Calculated properties

Calculations on gaseous Nb(SiMe3)F4 (name: tetrafluoro(trimethylsilyl)niobium) with binary-encounter-Bethe (BEB) theory on G0W0 levels//ωB97X-D3(BJ) (remark: not checked against measurements) yield a total electron-impact ionization cross section at 10 eV of 0.0860 Å², a total electron-impact ionization cross section at 12 eV of 0.487 Å², a total electron-impact ionization cross section at 15 eV of 1.72 Å², a total electron-impact ionization cross section at 20 eV of 6.14 Å², a total electron-impact ionization cross section at 30 eV of 13.0 Å² and a total electron-impact ionization cross section at 50 eV of 19.0 Å². With transition-state theory on rev-vdW-DF2//r2SCAN+rVV10, we obtain for the etch step (*Si)3Si(OH) + HF(g) + HF(g) → (*Si)2SiF(OH) + *SiH + HF(g) (HF breaking the Si-Si back bond, with a second HF as the proton's relay) on Si(111), with one OH on each top Si atom (1.15 nm² cell) (remark: r2SCAN+rVV10 missed its lab check on barriers) a log10 of the rate constant in s⁻¹ for passage from the adsorbed state through the TS at 25 °C of -17.5, a log10 of the rate constant in s⁻¹ for passage from the adsorbed state through the TS at 250 °C of -3.9 and a log10 of the rate constant in s⁻¹ for passage from the adsorbed state through the TS at 600 °C of 3.5. With RPBE + harmonic transition-state theory on rescaled rev-vdW-DF2 geometries and vibrations, we obtain for outward diffusion of C at the Al-terminated γ-TiAl(110) surface (indices of the four-atom cell, 1.5 C atoms/nm², from its most stable site 2.15 to 5 Å deep to that up to 2.15 Å deep) (remark: not checked against measurements; a whole plane shifted sideways, so it may depend on the slab's size) a log₁₀ rate constant (s⁻¹) at 200 °C of -10.9, a log₁₀ rate constant (s⁻¹) at 300 °C of -6.7 and a log₁₀ rate constant (s⁻¹) at 400 °C of -3.7. With PBEsol, we obtain for interstitial Sb (Sb(i)) diffusion in indium(III) phosphide (path: the lowest for long-range travel, charge +1) a migration barrier E_m of 0.89 eV. With r2SCAN+rVV10//rev-vdW-DF2, we obtain for HCO on EtCp-precovered Ir(111) (1.2 EtCp/nm²) (1.61 nm² cell) (remark: the same calculation in rev-vdW-DF2 missed its lab check on clean surfaces) a ΔE_form with CH4, H2O and H2 gases as the energy reference of 1.27 eV. Calculations on cubic SrTiO3 (Pm-3m) with W on 3.7% of the Ti sites (6.2×10²⁰ cm⁻³) (periodic array of neutral dopants, at the undoped r2SCAN lattice, no spin-orbit coupling) with LAK on r2SCAN geometries (remark: not checked against measurements) yield an rms electron–defect scattering matrix element of the dopant multiplied by supercell volume Ω, for q = 0.54 Å⁻¹ at 0.04 eV from the conduction band edge of 100 eV Å³. Calculations on atomic P on the Mo/Si-terminated tetragonal MoSi2(110) surface (1.9 P atoms/nm², most stable site) with BEEF-vdW on rescaled rev-vdW-DF2 geometries (remark: the same calculation in rev-vdW-DF2 missed its lab check on pure metals) yield a P chemisorption energy (gas ref. PH3 − 3/2 H2, exothermic negative) of -1.71 eV. With r2SCAN-D4/SMD//B3LYP-D4, we obtain for neutral Si–N bond hydrolysis in SiF3–NHBH2 (SiBN cluster model) in water (3 further explicit waters, in pure water, associative path) (remark: this method missed its lab check; in ωB97M-V/SMD it lies below a neighboring minimum, so is no barrier from that side) a G_rel of the 3rd TS (Si-N bond-breaking step, T = 25 °C, zero at isolated reactants) of 9.6 kJ mol⁻¹. Calculations on Cl_O in amorphous In-Ga-Zn-O (In:Ga:Zn = 1:2:1) (at an O site originally bonded to Zn at 1.93 Å, Zn at 1.94 Å, Zn at 2.01 Å, Ga at 2.02 Å) with DD-PBE0 (remark: a learned potential made the glass; not checked against measurements; one site in one model) yield a Fermi level, counted upwards from the conduction band minimum, at which the ion takes two electrons and parts into a neutral O vacancy and a distant ion (charge +1) of 0.61 eV. Calculations on a B-for-Ga substitution paired with a B-for-Ga substitution in gallium(III) nitride (charge +1, C1 symmetry, local vibrational mode: the 5th highest of 13 found about its light atoms) with r²SCAN (remark: further local modes may be missing; may lie within the host's longitudinal optical band) yield a modal KE fraction on the defect B with the larger d_min(B–N) of 0.41, a normalized kinetic energy distribution (KED) weight in the mode for a neighboring N atom 1.60 Å away from the defect's B of 0.11, a fractional contribution to the mode's kinetic energy from the larger contributor of 2 nitrogen atoms 1.65 Å from the defect's boron of 0.10, a fraction of the mode's kinetic energy on an N atom 1.65 Å from the defect's B (smaller fraction of 2 such atoms) of 0.05, a normalized kinetic energy distribution (KED) weight in the mode for a neighboring N atom 1.66 Å away from the defect's B of 0.04 and an angle of the vibration direction to the c-axis for the defect's boron atom with the greater distance to its nearest nitrogen neighbor of 35 °. Calculations on gaseous Ti(GeH3)(NMe2)3 (name: tris(dimethylamido)(germyl)titanium) with binary-encounter-Bethe (BEB) theory on Hartree-Fock orbitals with an ωB97M-V threshold (remark: not checked against measurements) yield a maximum total ionisation cross section by electron impact of 30.9 Å² and an electron energy at the ionization cross section maximum of 73 eV. With HSE06 ΔSCF on r2SCAN geometries, we obtain for a Ga atom (with a share of the trapped electrons; neighbours O at 1.88, 1.96 and 2.01 Å; nearest metal Ga at 2.50 Å; 3.27 Å from the defect) at interstitial H (charge -1; as a hydroxyl; nearest metals Ga at 2.4 Å, Ga at 2.4 Å, Ga at 2.5 Å, Ga at 3.0 Å and Ga at 3.2 Å) in amorphous form of Ga2O3 (remark: not checked against measurements; a learned potential made the glass; metals trap two of the electrons; without the cell's charged background, about 0.2 eV higher per unit of positive charge) a ΔBE(Ga 2p) relative to the Ga mean in the defect-free film of -0.75 eV.